{"compound": "3C-silicon carbide", "system": "C_Si–N_C, 3C polytype, charge 0, spin 1/2, about C3v symmetry, nucleus: Si with 4 C at 1.87 to 1.91 Å, 2.66 Å from the atom with the most spin, mean of 3 alike", "method": "HSE06 hybrid DFT", "remark": "the isotropic part lacks core polarization", "weakest principal silicon-29 hyperfine coupling [MHz]": -42.8, "intermediate-magnitude principal value of the ²⁹Si hyperfine tensor [MHz]": -44.3, "²⁹Si HF tensor principal value Aii (largest in magnitude) [MHz]": -52.5}